Calculated properties

- Y3NiCu2Al3 (P-62m): optPBE-vdW density of states within about 0.4 eV of the Fermi energy 0.746 states/eV per atom
- FeNi4 (R-3m), Au-on-Ni substitution (next to 3 Fe and 9 Ni), substitution level 1/28: PBEsol density of states within about 0.4 eV of the Fermi energy 1.294 states/eV per atom, near-E_F spin polarization -52.97 %, net μ_spin per cell 34.35 μB, largest on-site spin moment 2.494 μB
- Au4AgCu2 (Pbam), Pd-on-Au substitution (12-fold site), substitution level 1/16: r2SCAN+D3(BJ)-ATM density of states within about 0.4 eV of the Fermi energy 0.297 states/eV per atom
- Sn5C3Ge2 (P3m1), neutral Sn vacancy defect (site 5 of 5), 30-atom simulation cell: r2SCAN density of states within about 0.4 eV of the Fermi energy 0.177 states/eV per atom
- Fe5Ga2Si (I4/mmm): PBEsol+SOC density of states within about 0.4 eV of the Fermi energy 0.853 states/eV per atom, largest on-site spin moment 2.123 μB, max. abs. orbital moment on a single atom 0.045 μB
- Sr3Ag9Zn2 (Immm), Ca-on-Sr substitution (16-fold site), Ca doping level: 11.1%: PBEsol density of states within about 0.4 eV of the Fermi energy 0.381 states/eV per atom
- Co2AuCu3Sn6 (P312): MS0 density of states within about 0.4 eV of the Fermi energy 0.423 states/eV per atom
- Ca2Au3Zn6 (P31m), neutral Ca-on-Zn antisite (8-fold site), 33-atom simulation cell: PBEsol density of states within about 0.4 eV of the Fermi energy 0.398 states/eV per atom
- CaZn3Ga (I4mm), Hg-on-Ga substitution, substitution level 1/5: SOGGA density of states within about 0.4 eV of the Fermi energy 0.417 states/eV per atom
- La2Mn3ZnGe4 (P-4m2), neutral La vacancy, 30-atom cell: r2SCAN density of states within about 0.4 eV of the Fermi energy 0.380 states/eV per atom, near-E_F spin polarization -24.40 %, net μ_spin per cell 35.06 μB, largest on-site spin moment 3.996 μB
- Rb2WClBr5 (I4mm), Se-on-Br substitution (site 1 of 2), substitution level 1/20: HSE06 density of states within about 0.4 eV of the Fermi energy 0.297 states/eV per atom
- cubic Laves phase NbCo2, Pb-on-Co substitution, substitution level 1/16: HSE06 density of states within about 0.4 eV of the Fermi energy 0.748 states/eV per atom
- Hf4AlGe7 (C2), Si-on-Al substitution, substitution level 1/4: PBEsol density of states within about 0.4 eV of the Fermi energy 0.224 states/eV per atom
- Sc2CuGe2 (C2/m), Mn-on-Sc substitution (15-fold site), substitution level 1/12: PBEsol density of states within about 0.4 eV of the Fermi energy 0.538 states/eV per atom, near-E_F spin polarization -3.19 %, net μ_spin per cell 2.143 μB, largest on-site spin moment 3.353 μB
- ScPt5Si (P4/mmm): r2SCAN density of states within about 0.4 eV of the Fermi energy 0.333 states/eV per atom
- BaMg2Au2 (I4/mmm), neutral Au vacancy, 25-atom cell: HSE12 density of states within about 0.4 eV of the Fermi energy 0.425 states/eV per atom
- MgYbGa4 (P-6m2), Ca-on-Yb substitution, substitution level 1/6: HSE06 (remark: doubtful) density of states within about 0.4 eV of the Fermi energy 0.161 states/eV per atom
- Pt3In7 (Im-3m): LDA density of states within about 0.4 eV of the Fermi energy 0.249 states/eV per atom
- Zr5AlSb3 (P63/mcm), Sn-on-Al substitution, substitution level 1/4: LDA density of states within about 0.4 eV of the Fermi energy 0.484 states/eV per atom
- Fe8RuSi15 (I4mm): r2SCAN+SOC density of states within about 0.4 eV of the Fermi energy 0.369 states/eV per atom
- 1T-NbTe2 (P-3m1), Sn substituting for Te, 25% Sn: optPBE-vdW density of states within about 0.4 eV of the Fermi energy 0.602 states/eV per atom
- Ag5SnSe6 (C2/m), neutral Ag vacancy (site 1 of 3), 36-atom cell: PBEsol density of states within about 0.4 eV of the Fermi energy 0.422 states/eV per atom
- UReB4 (Cmmm): TM density of states within about 0.4 eV of the Fermi energy 0.684 states/eV per atom
- NiAuSn4 (P21/c): PBEsol density of states within about 0.4 eV of the Fermi energy 0.462 states/eV per atom
- MgLa6Sn (P4/mmm): LDA density of states within about 0.4 eV of the Fermi energy 1.297 states/eV per atom
- WCr4Al (F-43m), neutral W-on-Cr antisite, 24-atom cell: PBEsol density of states within about 0.4 eV of the Fermi energy 0.674 states/eV per atom
- La6GeAs3S2 (P-1), Si-on-As substitution (site 2 of 2), substitution level 1/9: SG4 density of states within about 0.4 eV of the Fermi energy 0.304 states/eV per atom
- Pd3In (Pm-3m), Sc-on-Pd substitution, substitution level 1/24: WC density of states within about 0.4 eV of the Fermi energy 0.530 states/eV per atom
- Hf2TaS4Se2 (P-3m1): HSE12s density of states within about 0.4 eV of the Fermi energy 0.253 states/eV per atom
- Sc3AsTe2 (C2/c), neutral Te-on-Sc antisite (site 2 of 2), 36-atom cell: TM density of states within about 0.4 eV of the Fermi energy 0.477 states/eV per atom
- rutile RuO2: HSE06 density of states within about 0.4 eV of the Fermi energy 0.232 states/eV per atom
- Ti6MnP2 (P31m): r2SCAN+rVV10+SOC density of states within about 0.4 eV of the Fermi energy 0.959 states/eV per atom